Relaxed structures from a DFT study of Cu on Ga's site at the Ga core of the Frank partial of vacancy type in GaAs (F-43m)

They can include metastable forms and reference structures, such as a clean host or a free molecule. Learned potentials proposed many of the starting structures, and made any amorphous part.

The defect in the dipole's cell (As308CuGa307, charge +1, net moment 1 μB), relaxed in r2SCAN:
616
Lattice="21.3215 -21.2769 -1.8854 20.0624 21.2769 1.9412 0 0 16.0337" pbc="T T T"
As 23.971 -11.878 0.049
Ga 26.291 -11.047 0.026
As 26.294 -8.59 0.029
Ga 21.7 -7.76 0.05
Ga 28.543 -7.624 -0.001
As 33.053 -7.43 0.05
Ga 7.864 -6.638 0.044
As 21.703 -5.315 0.048
As 28.528 -5.217 0.009
Ga 24.001 -4.554 0.032
As 7.915 -4.17 0.032
Ga 30.572 -3.881 0.021
Ga 10.278 -3.616 -0.032
Ga 3.351 -2.957 0.031
As 24.088 -2.119 0.023
Ga 26.353 -1.258 0.033
As 3.494 -0.473 0.043
As 37.71 -0.355 0.049
As 19.108 -18.342 0.091
Ga 21.496 -17.581 0.094
As 21.585 -15.119 0.072
Ga 23.943 -14.341 0.059
Ga 16.954 -14.098 0.076
As 17.003 -11.634 0.069
Ga 19.35 -10.95 0.064
Ga 12.436 -10.395 0.076
As 19.378 -8.501 0.061
As 12.448 -7.943 0.089
Ga 14.817 -7.386 0.058
Ga 35.265 -6.256 0.054
As 14.849 -4.955 0.061
Ga 17.195 -4.327 0.066
As 35.275 -3.731 0.054
Ga 37.635 -2.852 0.057
As 17.251 -1.908 0.091
Ga 29.553 -1.707 0.112
Ga 19.567 -1.176 0.072
Ga 12.704 -0.593 0.096
Ga 14.961 2.122 0.22
As 12.607 1.737 0.874
Ga 9.471 7.571 1.788
As 7.361 6.182 1.939
As 14.09 7.66 1.925
As 9.531 10.032 1.878
Ga 11.675 11.351 1.919
Ga 27.461 -14.291 2.034
As 27.474 -11.789 2.04
Ga 29.683 -10.617 2.017
As 29.753 -8.15 2.034
Ga 25.145 -7.787 2.035
As 25.137 -5.34 2.029
Ga 27.393 -4.432 2.005
As 4.504 -3.836 2.033
Ga 6.893 -3.166 2.034
Ga 34.037 -2.934 2.047
As 27.735 -2.014 1.97
Ga 23.015 -1.268 2.049
As 7.172 -0.653 2.023
As 34.075 -0.303 2.04
Ga 4.812 0.316 2.021
As 22.983 1.165 2.042
Ga 25.273 1.955 1.994
As 4.971 2.817 2.01
As 32.169 3.47 2.015
Ga 7.378 3.606 2.018
Ga 34.554 4.037 2.021
As 25.306 4.36 2.017
As 18.536 4.524 2.044
Ga 27.637 4.964 1.978
Ga 20.82 5.305 2.022
As 34.658 6.522 2.009
As 27.732 7.383 2
As 20.845 7.743 1.993
Ga 30.113 7.881 1.997
Ga 23.155 8.486 1.993
Ga 16.334 8.589 1.963
As 30.128 10.332 1.997
As 23.186 10.926 1.983
As 16.303 11.031 1.951
Ga 25.527 11.599 1.993
Ga 18.608 11.869 1.964
As 25.563 14.047 1.981
As 18.633 14.325 1.956
Ga 20.973 15.106 1.967
As 21.042 17.565 1.96
As 22.681 -18.409 2.102
Ga 17.947 -17.487 2.094
As 25.12 -15.15 2.066
As 18.066 -15.01 2.08
Ga 20.428 -14.278 2.077
As 20.479 -11.817 2.067
As 13.553 -11.327 2.07
Ga 22.815 -11.053 2.055
Ga 15.907 -10.71 2.073
As 22.836 -8.597 2.051
As 15.925 -8.261 2.074
As 8.959 -7.566 2.055
Ga 18.273 -7.621 2.067
Ga 11.309 -6.961 2.064
Ga 31.864 -6.744 2.058
As 18.298 -5.184 2.071
As 11.325 -4.478 2.07
Ga 20.612 -4.458 2.059
As 31.847 -4.213 2.072
Ga 13.735 -4.113 2.067
As 20.702 -2.02 2.065
As 13.71 -1.718 2.076
Ga 16.087 -1.073 2.081
Ga 38.944 0.455 2.055
Ga 31.885 0.98 2.059
As 16.265 1.318 2.095
Ga 18.533 2.094 2.067
Ga 13.994 5.266 2.128
As 11.571 4.747 2.539
As 12.75 1.499 3.389
As 10.849 6.885 3.663
Ga 12.893 8.286 3.906
As 12.887 10.721 3.924
As 15.142 14.258 3.946
Ga 26.275 -11.042 4.044
As 26.281 -8.582 4.045
As 12.448 -7.937 4.045
Ga 28.505 -7.556 4.026
As 33.066 -7.45 4.04
As 28.499 -5.147 4.034
Ga 24.028 -4.557 4.045
Ga 30.467 -3.653 4.036
Ga 3.352 -2.961 4.029
As 24.165 -2.118 4.046
Cu 29.14 -1.633 4.023
Ga 26.463 -1.284 4.029
As 3.5 -0.477 4.001
As 30.562 0.252 4.026
Ga 1.161 0.395 3.996
Ga 35.346 0.522 4.044
As 26.396 1.118 4.018
Ga 28.701 1.77 3.985
Ga 15.045 2.115 4.028
As 8.557 2.612 4.046
As 35.624 3.052 4.029
Ga 3.752 3.65 3.996
As 28.784 4.142 4.007
As 21.91 4.448 4.036
Ga 31.185 4.518 4.015
Ga 24.203 5.206 4.015
Ga 17.43 5.351 4.046
As 31.225 6.964 4.01
Ga 33.595 7.495 4.015
As 24.273 7.628 4.001
As 17.437 7.783 3.987
Ga 26.616 8.263 3.997
Ga 19.731 8.59 3.996
As 26.647 10.698 3.994
As 19.746 11.037 3.975
Ga 29.018 11.253 4
Ga 15.126 11.779 3.953
Ga 22.071 11.8 3.983
As 22.118 14.255 3.973
Ga 24.472 14.969 3.983
Ga 17.461 15.132 3.957
As 17.497 17.601 3.951
Ga 19.867 18.4 3.959
As 19.963 20.877 3.951
As 19.11 -18.343 4.102
Ga 21.498 -17.584 4.107
As 21.583 -15.121 4.085
Ga 23.94 -14.345 4.074
Ga 16.957 -14.098 4.083
As 23.961 -11.881 4.062
As 17.006 -11.635 4.075
Ga 19.354 -10.947 4.072
Ga 12.439 -10.391 4.06
As 19.384 -8.497 4.069
Ga 21.708 -7.757 4.059
Ga 14.814 -7.369 4.084
Ga 7.858 -6.635 4.059
Ga 35.267 -6.25 4.059
As 21.721 -5.309 4.059
As 14.84 -4.933 4.093
Ga 17.191 -4.325 4.076
As 7.901 -4.163 4.063
As 35.267 -3.72 4.053
Ga 37.628 -2.848 4.065
As 17.251 -1.905 4.066
Ga 19.565 -1.17 4.054
Ga 12.71 -0.786 4.135
As 37.697 -0.351 4.061
Ga 8.247 0.111 4.147
As 19.579 1.261 4.098
Ga 21.88 2.014 4.056
As 15.171 4.508 4.088
Ga 10.269 -3.641 4.176
Ga 11.03 3.092 4.253
As 10.354 -1.223 4.815
Ga 9.557 7.33 5.786
As 9.598 9.88 5.83
As 7.349 6.145 5.9
As 13.991 7.53 5.938
Ga 11.679 11.323 5.923
Ga 27.495 -14.313 6.047
As 27.489 -11.806 6.034
Ga 29.712 -10.663 5.952
As 29.765 -8.182 5.996
Ga 31.863 -6.75 6.016
As 31.845 -4.217 6.005
As 4.468 -3.851 6.041
Ga 22.999 -1.283 6.041
Ga 4.665 0.337 6.03
Ga 31.892 0.985 5.98
As 23.005 1.152 6.046
Ga 25.276 1.96 6.032
As 4.954 2.819 5.999
As 32.174 3.471 6.026
Ga 7.378 3.599 6.017
Ga 34.565 4.038 6.034
As 25.308 4.361 6.028
Ga 27.629 4.986 6.012
Ga 20.805 5.297 6.041
As 34.659 6.523 6.026
As 27.737 7.396 6.009
As 20.855 7.737 5.998
Ga 30.122 7.885 6.016
Ga 16.246 8.521 5.98
Ga 23.162 8.486 6.002
As 30.131 10.334 6.008
As 23.188 10.924 5.989
As 16.279 10.984 5.961
Ga 25.532 11.586 5.996
Ga 18.587 11.847 5.975
As 25.562 14.037 5.99
As 18.624 14.309 5.963
Ga 20.966 15.097 5.972
As 21.04 17.559 5.963
As 22.693 -18.408 6.115
Ga 17.945 -17.486 6.103
As 25.138 -15.151 6.075
As 18.063 -15.008 6.091
Ga 20.424 -14.278 6.086
As 20.477 -11.816 6.078
As 13.541 -11.309 6.079
Ga 22.811 -11.051 6.067
Ga 15.904 -10.724 6.079
As 22.834 -8.594 6.065
As 15.927 -8.281 6.076
Ga 25.142 -7.782 6.053
As 8.973 -7.573 6.061
Ga 18.272 -7.626 6.074
Ga 11.359 -7.09 6.077
As 25.136 -5.335 6.062
As 18.295 -5.19 6.075
As 11.411 -4.663 6.083
Ga 20.61 -4.462 6.063
Ga 27.392 -4.426 6.06
Ga 13.747 -4.01 6.1
Ga 6.835 -3.167 6.064
Ga 34.034 -2.943 6.052
As 20.678 -2.025 6.059
As 27.737 -2.007 6.099
As 13.859 -1.567 6.141
Ga 16.208 -1.033 6.086
As 6.924 -0.638 6.084
As 34.067 -0.306 6.051
Ga 38.957 0.453 6.06
As 16.063 1.37 6.133
Ga 18.393 2.11 6.078
As 18.509 4.536 6.069
Ga 13.897 5.081 6.074
As 12.111 3.435 6.388
As 10.384 -1.187 7.341
As 10.705 6.866 7.841
Ga 12.827 8.209 7.934
As 12.87 10.673 7.932
As 15.137 14.25 7.949
Ga 26.29 -11.048 8.045
Ga 28.543 -7.629 8.028
As 33.053 -7.432 8.029
As 28.53 -5.223 8.044
As 7.915 -4.17 8.048
Ga 10.279 -3.616 7.984
Ga 3.352 -2.957 8.046
Ga 29.501 -1.753 8.005
Ga 26.348 -1.323 8.043
Ga 8.334 0.207 7.963
Ga 1.159 0.397 8.035
As 30.551 0.449 8.04
As 19.585 1.256 8.043
Ga 21.884 2.011 8.043
As 8.587 2.821 8.045
As 35.623 3.051 8.042
Ga 3.772 3.65 8.005
As 28.768 4.175 8.045
As 21.918 4.446 8.038
Ga 31.182 4.505 8.038
Ga 24.207 5.206 8.04
As 31.222 6.955 8.027
Ga 33.589 7.505 8.028
As 24.271 7.627 8.012
As 17.445 7.783 7.981
Ga 26.614 8.258 8.02
Ga 19.737 8.587 7.992
As 26.644 10.693 8.003
As 19.747 11.033 7.98
Ga 29.012 11.25 8.011
Ga 15.106 11.763 7.955
Ga 22.069 11.795 7.989
As 22.109 14.248 7.98
Ga 24.459 14.958 7.987
Ga 17.458 15.13 7.963
As 17.5 17.602 7.954
Ga 19.875 18.402 7.965
As 19.99 20.879 7.957
As 19.108 -18.343 8.109
Ga 21.497 -17.581 8.111
As 21.585 -15.119 8.089
Ga 23.943 -14.341 8.077
Ga 16.953 -14.099 8.095
As 23.97 -11.879 8.066
As 17.002 -11.636 8.088
Ga 19.349 -10.951 8.082
Ga 12.435 -10.396 8.097
As 26.293 -8.591 8.05
As 19.376 -8.502 8.08
As 12.448 -7.943 8.107
Ga 21.698 -7.763 8.07
Ga 14.817 -7.386 8.076
Ga 7.864 -6.638 8.06
Ga 35.264 -6.254 8.061
As 21.7 -5.318 8.072
As 14.85 -4.956 8.077
Ga 23.999 -4.562 8.065
Ga 17.196 -4.326 8.082
Ga 30.582 -3.896 8.057
As 35.271 -3.724 8.055
Ga 37.632 -2.849 8.068
As 24.069 -2.125 8.07
As 17.253 -1.907 8.102
Ga 19.569 -1.176 8.078
Ga 12.706 -0.594 8.11
As 3.495 -0.473 8.059
As 37.697 -0.352 8.06
Ga 35.346 0.524 8.051
As 26.339 1.09 8.067
Ga 28.594 1.826 8.088
As 15.112 4.524 8.116
Ga 17.386 5.353 8.078
Ga 14.96 2.12 8.231
Ga 10.729 4.36 8.16
As 12.607 1.737 8.885
Ga 9.471 7.572 9.8
As 14.091 7.66 9.938
As 9.531 10.032 9.887
Ga 11.676 11.349 9.919
Ga 29.688 -10.633 10.032
Ga 27.417 -4.402 10.041
As 4.505 -3.837 10.048
As 27.728 -1.967 10.049
As 7.173 -0.653 10.039
Ga 4.812 0.316 10.037
As 4.971 2.816 10.027
Ga 7.378 3.606 10.034
Ga 34.557 4.037 10.046
As 25.299 4.36 10.046
Ga 20.82 5.305 10.044
As 7.361 6.182 9.954
As 34.656 6.521 10.034
As 27.728 7.389 10.029
As 20.845 7.743 10.007
Ga 30.113 7.878 10.036
Ga 23.156 8.487 10.016
Ga 16.335 8.588 9.978
As 30.128 10.33 10.018
As 23.186 10.926 9.998
As 16.304 11.03 9.964
Ga 25.528 11.598 10
Ga 18.609 11.869 9.98
As 25.564 14.047 9.991
As 18.634 14.324 9.97
Ga 20.974 15.105 9.982
As 21.043 17.564 9.974
As 22.681 -18.41 10.119
Ga 17.945 -17.488 10.112
As 25.12 -15.152 10.084
As 18.066 -15.011 10.099
Ga 20.429 -14.278 10.095
Ga 27.462 -14.295 10.051
As 20.481 -11.816 10.085
As 27.475 -11.795 10.056
As 13.549 -11.332 10.089
Ga 22.818 -11.049 10.073
Ga 15.902 -10.714 10.091
As 22.841 -8.592 10.07
As 15.922 -8.265 10.091
As 29.765 -8.172 10.05
Ga 25.152 -7.776 10.056
As 8.96 -7.562 10.072
Ga 18.269 -7.624 10.085
Ga 11.31 -6.958 10.081
Ga 31.895 -6.794 10.057
As 25.154 -5.324 10.059
As 18.291 -5.188 10.089
As 11.325 -4.476 10.086
Ga 20.603 -4.461 10.079
As 31.899 -4.283 10.063
Ga 13.735 -4.112 10.082
Ga 6.893 -3.166 10.05
Ga 34.06 -2.95 10.065
As 20.674 -2.022 10.082
As 13.71 -1.717 10.09
Ga 22.976 -1.262 10.077
Ga 16.086 -1.073 10.094
As 34.076 -0.312 10.058
Ga 38.944 0.455 10.065
Ga 31.903 0.982 10.078
As 22.965 1.169 10.069
As 16.265 1.319 10.104
Ga 25.253 1.956 10.098
Ga 18.533 2.095 10.072
As 32.169 3.469 10.052
As 18.536 4.524 10.059
Ga 27.627 4.974 10.086
Ga 13.994 5.266 10.142
As 11.571 4.748 10.552
As 12.752 1.5 11.402
As 10.849 6.886 11.677
Ga 12.893 8.288 11.917
As 12.884 10.723 11.932
Ga 28.517 -7.593 12.044
Ga 3.352 -2.963 12.045
As 3.499 -0.479 12.016
Ga 1.16 0.394 12.011
Ga 15.048 2.116 12.042
Ga 3.752 3.648 12.013
As 31.216 6.941 12.039
Ga 33.582 7.488 12.04
As 24.27 7.626 12.02
As 17.437 7.782 12.002
Ga 26.604 8.291 12.016
Ga 19.732 8.589 12.014
As 26.642 10.719 12.005
As 19.746 11.036 11.991
Ga 29.017 11.258 12.019
Ga 15.125 11.777 11.965
Ga 22.071 11.8 12
As 15.142 14.255 11.954
As 22.118 14.255 11.989
Ga 24.472 14.967 11.997
Ga 17.461 15.131 11.971
As 17.499 17.601 11.961
Ga 19.868 18.399 11.972
As 19.963 20.876 11.963
As 19.11 -18.344 12.119
Ga 21.498 -17.584 12.124
As 21.584 -15.122 12.102
Ga 23.94 -14.345 12.091
Ga 16.95 -14.104 12.1
As 23.963 -11.881 12.079
As 17.003 -11.64 12.092
Ga 19.35 -10.951 12.089
Ga 26.278 -11.047 12.061
Ga 12.439 -10.386 12.077
As 26.284 -8.587 12.063
As 19.38 -8.502 12.086
As 12.448 -7.934 12.062
Ga 21.704 -7.761 12.076
As 33.078 -7.472 12.059
Ga 14.813 -7.368 12.101
Ga 7.858 -6.631 12.076
Ga 35.276 -6.266 12.074
As 21.711 -5.315 12.077
As 28.503 -5.194 12.053
As 14.836 -4.932 12.111
Ga 24.013 -4.556 12.065
Ga 17.185 -4.325 12.093
As 7.901 -4.161 12.08
Ga 30.557 -3.889 12.054
As 35.285 -3.737 12.068
Ga 37.64 -2.851 12.079
As 24.097 -2.12 12.07
As 17.238 -1.906 12.084
Ga 29.536 -1.712 12.077
Ga 26.366 -1.258 12.071
Ga 19.547 -1.168 12.074
As 37.708 -0.354 12.07
As 30.534 0.49 12.068
Ga 35.362 0.518 12.061
As 26.398 1.131 12.07
As 19.555 1.263 12.11
Ga 21.847 2.022 12.077
As 8.558 2.612 12.062
As 35.622 3.049 12.053
As 28.742 4.116 12.068
As 15.17 4.51 12.104
As 21.911 4.454 12.055
Ga 31.131 4.486 12.065
Ga 24.212 5.199 12.07
Ga 17.431 5.35 12.063
Ga 10.269 -3.639 12.193
Ga 12.712 -0.784 12.152
Ga 8.247 0.111 12.164
Ga 11.032 3.094 12.267
As 10.355 -1.221 12.833
Ga 28.612 1.822 12.818
Ga 9.561 7.321 13.803
As 9.602 9.868 13.848
As 7.35 6.142 13.917
Ga 11.685 11.308 13.941
Ga 29.719 -10.676 13.971
As 29.779 -8.199 14.016
Ga 4.663 0.336 14.047
As 4.954 2.817 14.016
Ga 7.378 3.596 14.034
As 25.342 4.337 14.045
Ga 27.666 5.065 14.043
As 34.653 6.513 14.044
As 13.988 7.535 13.955
As 27.713 7.46 14.029
As 20.854 7.737 14.016
Ga 30.108 7.892 14.034
Ga 16.246 8.521 13.996
Ga 23.163 8.487 14.021
As 30.134 10.341 14.024
As 23.187 10.926 14.007
As 16.277 10.984 13.977
Ga 25.528 11.594 14.014
Ga 18.586 11.846 13.991
As 25.561 14.043 14.007
As 18.622 14.308 13.979
Ga 20.965 15.097 13.989
As 21.039 17.559 13.978
As 22.693 -18.408 14.132
Ga 17.942 -17.487 14.119
As 25.139 -15.152 14.092
As 18.064 -15.008 14.106
Ga 20.425 -14.277 14.103
Ga 27.496 -14.316 14.064
As 20.479 -11.814 14.094
As 27.491 -11.811 14.051
As 13.539 -11.311 14.094
Ga 22.814 -11.046 14.083
Ga 15.901 -10.727 14.095
As 22.841 -8.588 14.08
As 15.924 -8.283 14.093
Ga 25.15 -7.769 14.067
As 8.973 -7.568 14.077
Ga 18.268 -7.628 14.09
Ga 11.359 -7.087 14.093
Ga 31.893 -6.787 14.053
As 25.155 -5.318 14.068
As 18.288 -5.194 14.092
As 11.411 -4.661 14.101
Ga 20.6 -4.465 14.079
Ga 27.413 -4.384 14.059
As 31.897 -4.274 14.053
Ga 13.746 -4.009 14.118
As 4.468 -3.851 14.06
Ga 6.835 -3.167 14.081
Ga 34.073 -2.956 14.071
As 20.651 -2.029 14.081
As 27.745 -1.953 14.06
Ga 22.958 -1.267 14.066
Ga 16.206 -1.031 14.108
As 6.923 -0.638 14.101
As 34.127 -0.337 14.068
Ga 38.96 0.453 14.077
Ga 31.938 0.87 14.071
As 22.943 1.162 14.067
Ga 25.22 1.908 14.058
Ga 18.385 2.112 14.099
As 32.158 3.412 14.051
Ga 34.533 4.027 14.053
As 18.507 4.538 14.088
Ga 13.896 5.085 14.09
Ga 20.805 5.297 14.061
As 13.857 -1.565 14.161
As 16.056 1.371 14.152
As 12.111 3.437 14.402
Ga 28.617 1.816 15.306
As 10.384 -1.186 15.36
As 10.705 6.864 15.862
Ga 8.333 0.207 15.981
As 26.398 1.131 16.043
Ga 3.772 3.649 16.022
As 28.743 4.121 16.021
Ga 31.133 4.487 16.035
Ga 24.221 5.197 16.024
As 31.216 6.943 16.033
Ga 33.578 7.502 16.039
As 24.269 7.624 16.029
As 17.444 7.784 15.999
Ga 12.826 8.209 15.956
Ga 26.604 8.284 16.042
Ga 19.737 8.587 16.01
As 12.867 10.673 15.959
As 26.639 10.712 16.028
As 19.746 11.034 15.998
Ga 29.011 11.256 16.025
Ga 15.106 11.761 15.975
Ga 22.069 11.796 16.007
As 15.137 14.246 15.972
As 22.108 14.249 15.998
Ga 24.458 14.957 16.007
Ga 17.458 15.128 15.981
As 17.502 17.6 15.974
Ga 19.876 18.401 15.983
As 19.992 20.878 15.973
Ga 1.157 0.397 16.053
As 30.542 0.497 16.073
Ga 35.364 0.517 16.078
As 19.568 1.257 16.071
Ga 21.861 2.015 16.068
As 8.588 2.82 16.063
As 35.622 3.047 16.054
As 21.922 4.448 16.058
As 15.11 4.526 16.134
Ga 17.385 5.354 16.097
Ga 10.732 4.357 16.18
